Simulation summary

Calculations on AlN:Hf with compensating cation vacancies, layered hexagonal with the layers fixed flat, cation-site fractions 6.25% Hf and 2.08% vacant (in-plane lattice fixed to that of wurtzite (0001) at +1% biaxial strain, one Al44Hf3N48 special quasirandom structure) with r²SCAN+rVV10 yield an effective CN of Al of 3.7, a mean bond distance of Al to its bonded neighbours of 1.851 angstrom, an effective CN of Hf of 4.5, a mean bond distance of Hf to its bonded neighbours of 2.023 angstrom, an effective CN of N of 3.6 and a mean bond distance of N to its bonded neighbours of 1.859 angstrom.